Simulation summary

BaRuO4 (P21/c), (011) surface, ending in O over O and BaRu, from the bulk band edges
functional: HSE06
ionization energy: 6.3 eV

As₄GeNa₈ (#227), O on the As site (OAs), at the chemical potential limit most favorable to the defect
functional: r2SCAN with HSE06 band edges
formation energy at the VBM for charge state +1: 0.77 eV
formation energy at the VBM for charge state 0: 1.45 eV